Relaxed structures from a DFT study of Pt on Ga's site in GaAl3P4 (P-43m)

They can include metastable forms and reference structures, such as a clean host or a free molecule. Learned potentials proposed many of the starting structures, and made any amorphous part.

A periodic cell (Al18Ga5P24Pt, charge +1), relaxed in DD-RSH-CAM:
48
Lattice="-5.4726 -5.4726 5.4726 -5.4726 5.4726 5.4726 -5.4726 0 -10.9453" pbc="T T T"
P -6.829 1.361 -6.863
Al -8.168 -2.746 -5.539
Ga -5.456 -0.01 -5.473
Al -8.133 2.755 -5.472
P -9.562 -4.211 -4.247
P -12.282 -1.386 -4.133
P -6.864 -1.379 -4.123
P -9.557 1.419 -4.137
Al -10.946 -2.804 -2.812
Al -13.573 0.049 -2.804
Al -8.215 0.015 -2.762
Al -10.911 2.835 -2.814
Al -2.778 -0.041 -2.702
Al -5.453 2.726 -2.715
P -6.863 -4.102 -1.397
P -9.555 -1.421 -1.437
P -4.171 -1.377 -1.363
P -14.893 -1.253 -1.373
P -12.249 1.424 -1.443
P -6.852 1.363 -1.364
P -9.548 4.121 -1.39
Ga -10.902 0.001 -0.06
Al -8.209 -2.747 -0.002
Al -8.205 2.74 -0.001
Ga -5.511 -0.002 0.051
P -9.558 -4.104 1.391
P -12.243 -1.373 1.355
P -6.86 -1.421 1.43
P -1.508 -1.237 1.366
P -9.561 1.364 1.359
P -4.169 1.423 1.436
P -6.863 4.129 1.386
Al -13.639 -0.045 2.696
Al -10.965 2.724 2.708
Al -5.473 -2.803 2.806
Al -8.2 0.017 2.756
Al -2.838 0.051 2.796
Al -5.503 2.833 2.806
P -9.555 -1.374 4.115
P -4.13 -1.388 4.124
P -6.858 1.421 4.133
P -6.87 -4.201 4.247
Al -8.254 -2.737 5.534
Ga -10.957 -0.003 5.465
Ga -5.47 0.026 5.468
Al -8.273 2.763 5.47
Pt -5.469 5.327 5.455
P -9.583 1.365 6.861

A periodic cell (Al18Ga5P24Pt, net moment 3 μB), relaxed in DD-RSH-CAM:
48
Lattice="-5.4726 -5.4726 5.4726 -5.4726 5.4726 5.4726 -5.4726 0 -10.9453" pbc="T T T"
P -6.848 1.378 -6.844
Al -8.215 -2.739 -5.487
Ga -5.469 0.004 -5.476
Al -8.216 2.746 -5.47
P -9.587 -4.107 -4.116
P -6.848 -1.375 -4.111
P -9.57 1.372 -4.103
Al -10.956 -2.738 -2.747
Al -5.477 -2.735 -2.74
Al -8.208 -0.003 -2.742
Al -2.724 -0.001 -2.731
Al -10.936 2.744 -2.747
P -6.853 -4.102 -1.381
P -9.574 -1.378 -1.38
P -4.099 -1.373 -1.379
P -12.312 1.378 -1.378
P -6.844 1.374 -1.38
P -9.57 4.101 -1.374
Al -8.206 -2.735 -0.003
Ga -10.942 0 -0.003
Ga -5.471 0.001 -0.006
Pt -0.001 0.001 0
Al -8.207 2.737 -0.003
P -9.562 -4.101 1.373
P -12.314 -1.372 1.371
P -6.839 -1.375 1.374
P -1.361 -1.361 1.36
P -9.571 1.374 1.373
P -4.104 1.377 1.373
P -6.844 4.103 1.367
Al -10.939 -2.735 2.733
Al -5.459 -2.739 2.739
Al -13.69 -0.003 2.723
Al -8.207 -0.002 2.735
Al -2.728 0.01 2.726
Al -5.479 2.746 2.74
P -6.827 -4.107 4.11
P -9.566 -1.376 4.103
P -4.093 -1.364 4.091
P -6.845 1.372 4.097
Al -8.2 -2.74 5.48
Ga -10.944 0.003 5.467
Ga -5.471 -0.001 5.469
Al -8.2 2.744 5.465
P -6.85 -1.362 6.847
P -9.568 1.376 6.84
Al -8.214 0.01 8.214
P -9.586 -1.357 9.583

A periodic cell (Al18Ga5P24Pt, charge -1, net moment 2 μB), relaxed in DD-RSH-CAM:
48
Lattice="-5.4726 -5.4726 5.4726 -5.4726 5.4726 5.4726 -5.4726 0 -10.9453" pbc="T T T"
P -6.839 1.375 -6.844
Al -8.23 -2.768 -5.474
Ga -5.463 0.001 -5.487
Al -8.207 2.771 -5.508
P -9.619 -4.158 -4.176
P -6.856 -1.369 -4.121
P -9.574 1.409 -4.114
Al -10.934 -2.778 -2.785
Al -13.633 0.011 -2.778
Al -8.223 0.012 -2.756
Al -10.972 2.787 -2.767
Al -5.485 -2.727 -2.742
Al -2.71 0.023 -2.701
P -6.858 -4.101 -1.383
P -9.58 -1.384 -1.394
P -4.105 -1.372 -1.38
P -14.955 -1.323 -1.438
P -12.297 1.385 -1.385
P -6.846 1.374 -1.383
P -9.559 4.102 -1.386
Al -8.208 -2.726 -0.001
Ga -10.943 0 -0.011
Ga -5.471 -0.001 0.002
Al -8.207 2.741 -0.002
P -9.561 -4.102 1.377
P -12.31 -1.37 1.373
P -6.834 -1.383 1.389
P -1.451 -1.312 1.425
P -9.569 1.374 1.378
P -4.12 1.383 1.378
P -6.855 4.105 1.381
Al -10.932 -2.726 2.735
Al -13.706 0.021 2.695
Al -5.482 -2.78 2.78
Al -8.192 0.012 2.751
Al -2.78 0.01 2.771
Al -5.444 2.784 2.759
P -9.562 -1.367 4.115
P -4.12 -1.377 4.12
P -6.842 1.41 4.11
P -6.801 -4.156 4.173
Al -8.188 -2.765 5.468
Ga -10.953 0.004 5.479
Ga -5.471 0.01 5.469
Al -8.206 2.774 5.505
Pt -5.466 5.31 5.462
P -6.821 -1.376 6.818
P -9.575 1.376 6.84

A periodic cell (Al18Ga5P24Pt, charge -2, net moment 1 μB), relaxed in DD-RSH-CAM:
48
Lattice="-5.4726 -5.4726 5.4726 -5.4726 5.4726 5.4726 -5.4726 0 -10.9453" pbc="T T T"
P -6.877 1.376 -6.858
Ga -5.502 0.001 -5.513
Al -8.248 2.794 -5.531
Al -8.257 -2.808 -5.443
P -9.564 -4.184 -4.08
P -6.865 -1.377 -4.126
P -9.591 1.407 -4.121
P -4.13 1.37 -4.141
Al -10.919 -2.8 -2.778
Al -13.656 -0.037 -2.759
Al -8.238 0.008 -2.768
Al -2.751 0.022 -2.764
Al -11.001 2.786 -2.771
Al -5.49 -2.729 -2.739
P -9.591 -1.372 -1.385
P -4.102 -1.375 -1.391
P -12.316 1.37 -1.383
P -6.856 1.37 -1.395
P -9.573 4.091 -1.382
P -6.826 -4.103 -1.344
Al -8.213 -2.722 -0.005
Ga -10.959 0.001 -0.003
Ga -5.468 0.001 -0.013
Al -8.214 2.735 -0.007
P -12.328 -1.375 1.375
P -6.833 -1.373 1.372
P -1.394 -1.294 1.387
P -9.572 1.368 1.382
P -4.112 1.369 1.367
P -6.852 4.091 1.365
Al -10.94 -2.728 2.723
Al -13.675 0.024 2.748
Al -2.769 -0.037 2.743
Al -5.507 -2.805 2.765
Al -8.189 0.006 2.753
Al -5.428 2.784 2.754
P -6.862 -4.19 4.068
P -9.562 -1.38 4.11
P -4.125 -1.41 4.114
P -6.838 1.407 4.106
Al -8.168 -2.808 5.428
Ga -10.924 0 5.496
Ga -5.476 -0.015 5.463
Al -8.18 2.794 5.514
Pt -5.475 5.458 5.465
P -6.826 -1.407 6.814
P -9.548 1.376 6.843
P -9.56 -1.297 9.538

A periodic cell (Al18Ga5P24Pt, charge -3), relaxed in DD-RSH-CAM:
48
Lattice="-5.4726 -5.4726 5.4726 -5.4726 5.4726 5.4726 -5.4726 0 -10.9453" pbc="T T T"
P -6.858 1.352 -6.873
Al -8.257 2.749 -5.552
Ga -5.477 0 -5.517
Al -8.272 -2.783 -5.437
P -9.618 -4.123 -4.124
P -6.849 -1.365 -4.128
P -9.59 1.377 -4.114
P -4.109 1.36 -4.122
Al -10.927 -2.776 -2.786
Al -8.237 -0.006 -2.759
Al -11.027 2.737 -2.769
Al -5.495 -2.725 -2.73
Al -2.696 0.051 -2.706
P -6.859 -4.114 -1.366
P -9.605 -1.366 -1.367
P -4.077 -1.391 -1.389
P -12.344 1.347 -1.355
P -6.856 1.373 -1.398
P -9.581 4.076 -1.404
Al -8.218 -2.721 -0.006
Ga -10.981 -0.007 0.015
Ga -5.456 -0.007 -0.035
Al -8.221 2.741 -0.008
P -4.094 1.346 1.338
P -12.358 -1.389 1.37
P -6.83 -1.362 1.35
P -9.584 1.373 1.384
P -6.86 4.075 1.388
Al -10.948 -2.725 2.714
Al -2.707 -0.069 2.679
Al -13.743 0.049 2.687
Al -8.202 -0.006 2.742
Al -5.509 -2.774 2.767
Al -5.411 2.737 2.75
P -6.821 -4.119 4.104
P -9.591 -1.366 4.109
P -4.103 -1.378 4.091
P -6.852 1.38 4.096
P -4.14 4.102 4.107
Al -8.167 -2.781 5.418
Ga -10.964 -0.002 5.499
Ga -5.484 -0.032 5.462
Al -8.181 2.75 5.537
Pt -5.483 5.455 5.459
P -6.86 -1.378 6.836
P -6.819 4.106 6.818
P -9.582 1.352 6.854
Al -8.257 -0.067 8.247

A periodic cell (Al18Ga5P24Pt, charge +3), relaxed in DD-RSH-CAM:
48
Lattice="-5.4726 -5.4726 5.4726 -5.4726 5.4726 5.4726 -5.4726 0 -10.9453" pbc="T T T"
P -6.865 1.385 -6.82
Al -8.187 -2.719 -5.555
Ga -5.486 -0.013 -5.44
Al -8.21 2.731 -5.394
P -9.625 -4.154 -4.154
P -6.878 -1.408 -4.104
P -9.578 1.341 -4.107
P -4.088 1.362 -4.084
Al -2.771 -0.085 -2.761
Al -11.024 -2.721 -2.722
Al -8.208 -0.021 -2.738
Al -10.863 2.731 -2.739
Al -5.48 2.705 -2.732
P -6.874 -4.111 -1.409
P -9.563 -1.418 -1.405
P -4.152 -1.375 -1.376
P -12.305 1.386 -1.408
P -6.858 1.355 -1.376
P -9.587 4.111 -1.352
Al -8.217 -2.771 -0.01
Ga -10.92 -0.014 -0.034
Ga -5.515 -0.012 0.012
Pt -0.018 0 0.003
Al -8.219 2.713 -0.012
P -1.356 -1.337 1.328
P -6.853 4.112 1.331
P -12.284 -1.372 1.356
P -6.868 -1.417 1.384
P -9.576 1.356 1.357
P -4.137 1.389 1.394
Al -5.415 -2.722 2.702
Al -13.663 -0.086 2.743
Al -8.227 -0.024 2.716
Al -10.96 2.706 2.709
Al -5.579 2.735 2.72
Al -2.76 0.072 2.752
P -6.812 -4.154 4.138
P -9.557 -1.413 4.08
P -4.096 -1.365 4.076
P -6.861 1.341 4.089
P -4.156 4.153 4.144
Ga -10.946 -0.019 5.417
Al -8.228 2.729 5.377
Al -8.247 -2.721 5.538
Ga -5.482 0 5.463
P -9.578 1.382 6.804
P -6.871 -1.359 6.853
Al -8.206 0.075 8.174

A periodic cell (Al18Ga5P24Pt, charge +1, net moment 2 μB), relaxed in DD-RSH-CAM:
48
Lattice="-5.4726 -5.4726 5.4726 -5.4726 5.4726 5.4726 -5.4726 0 -10.9453" pbc="T T T"
P -6.877 1.398 -6.824
Al -8.215 -2.774 -5.501
Ga -5.499 -0.002 -5.468
Al -8.22 2.791 -5.447
P -9.566 -4.197 -4.085
P -6.877 -1.398 -4.114
P -9.574 1.392 -4.112
Al -13.627 0.044 -2.786
Al -8.215 0.001 -2.751
Al -2.778 -0.045 -2.783
Al -10.909 2.788 -2.756
Al -10.967 -2.768 -2.745
Al -5.46 2.728 -2.732
P -6.835 -4.101 -1.366
P -9.568 -1.398 -1.403
P -4.13 -1.367 -1.38
P -12.286 1.398 -1.406
P -6.847 1.364 -1.38
P -9.571 4.11 -1.349
Al -8.207 -2.74 -0.003
Ga -10.921 0.001 -0.022
Ga -5.493 -0.002 0.014
Al -8.206 2.723 -0.003
P -6.843 4.112 1.343
P -9.58 -4.101 1.358
P -12.284 -1.365 1.372
P -6.844 -1.4 1.399
P -1.386 -1.261 1.383
P -9.567 1.366 1.374
P -4.132 1.395 1.397
Al -5.449 -2.774 2.741
Al -8.2 0.002 2.743
Al -10.957 2.728 2.724
Al -5.505 2.787 2.746
Al -13.636 -0.045 2.775
Al -2.787 0.047 2.779
P -6.857 -4.201 4.089
P -9.539 -1.397 4.105
P -4.111 -1.392 4.108
P -6.839 1.391 4.105
Al -8.193 2.79 5.439
Pt -5.471 -5.467 5.473
Al -8.202 -2.772 5.495
Ga -10.914 -0.001 5.459
Ga -5.47 0.008 5.468
P -6.831 -1.388 6.829
P -9.537 1.398 6.821
P -9.56 -1.264 9.556

A periodic cell (Al18Ga5P24Pt, charge -1), relaxed in DD-RSH-CAM:
48
Lattice="-5.4726 -5.4726 5.4726 -5.4726 5.4726 5.4726 -5.4726 0 -10.9453" pbc="T T T"
P -6.919 1.394 -6.84
Al -8.265 -2.856 -5.456
Ga -5.545 -0.01 -5.507
Al -8.259 2.84 -5.509
P -4.16 1.364 -4.159
P -6.902 -1.41 -4.129
P -9.602 1.425 -4.131
P -9.536 -4.29 -4.048
Al -10.932 -2.848 -2.781
Al -8.248 0.008 -2.779
Al -2.813 -0.025 -2.825
Al -10.986 2.829 -2.784
Al -5.498 -2.742 -2.747
Al -5.469 2.731 -2.744
P -9.588 -1.404 -1.417
P -4.133 -1.371 -1.393
P -12.293 1.386 -1.413
P -6.863 1.355 -1.395
P -9.585 4.091 -1.357
Al -8.22 -2.733 -0.005
Ga -10.941 -0.006 -0.03
Ga -5.494 -0.006 0.009
Al -8.219 2.716 -0.008
P -6.854 4.093 1.34
P -12.302 -1.37 1.373
P -6.844 -1.403 1.4
P -1.435 -1.196 1.417
P -9.574 1.354 1.379
P -4.144 1.386 1.393
Al -5.508 -2.852 2.765
Al -13.623 -0.027 2.808
Al -8.19 0.006 2.761
Al -2.843 -0.008 2.801
Al -5.452 2.83 2.764
P -6.901 -4.294 4.037
P -9.54 -1.409 4.112
P -4.157 -1.449 4.134
P -12.283 1.369 4.142
P -6.837 1.425 4.11
Al -8.174 -2.855 5.435
Ga -10.898 -0.008 5.486
Ga -5.484 -0.009 5.463
Al -8.179 2.838 5.491
Pt -5.48 5.46 5.467
P -6.81 -1.448 6.792
P -9.522 1.393 6.822
Al -8.123 -0.008 8.125
P -9.531 -1.196 9.509

A periodic cell (Al18Ga5P24Pt, net moment 1 μB), relaxed in DD-RSH-CAM:
48
Lattice="-5.4726 -5.4726 5.4726 -5.4726 5.4726 5.4726 -5.4726 0 -10.9453" pbc="T T T"
P -6.874 1.393 -6.826
Al -8.235 -2.807 -5.485
Ga -5.5 -0.004 -5.472
Al -8.205 2.823 -5.485
P -9.604 -4.245 -4.144
P -6.889 -1.396 -4.116
P -9.586 1.443 -4.125
Al -10.943 -2.809 -2.774
Al -5.486 -2.738 -2.753
Al -13.572 0.032 -2.842
Al -8.232 0.024 -2.769
Al -2.759 -0.015 -2.755
Al -10.953 2.83 -2.758
P -14.936 -1.226 -1.465
P -6.835 -4.097 -1.369
P -9.567 -1.399 -1.418
P -4.133 -1.36 -1.387
P -12.284 1.396 -1.413
P -6.852 1.362 -1.378
P -9.563 4.117 -1.357
Al -8.208 -2.734 -0.002
Ga -10.924 0 -0.032
Ga -5.49 -0.003 0.025
Al -8.207 2.732 -0.002
P -9.582 -4.098 1.364
P -12.282 -1.357 1.38
P -6.847 -1.401 1.413
P -9.562 1.363 1.373
P -4.134 1.395 1.405
P -6.851 4.12 1.351
P -1.475 -1.217 1.454
Al -10.931 -2.737 2.746
Al -13.657 -0.015 2.749
Al -5.464 2.829 2.749
Al -5.472 -2.81 2.77
Al -8.183 0.023 2.763
Al -2.842 0.035 2.834
P -6.817 -4.245 4.142
P -9.527 -1.396 4.109
P -4.144 -1.411 4.141
P -6.829 1.443 4.119
Al -8.182 -2.805 5.479
Ga -10.913 -0.002 5.463
Ga -5.471 0.023 5.468
Al -8.207 2.824 5.481
Pt -5.469 5.279 5.465
P -6.796 -1.41 6.797
P -9.541 1.394 6.823
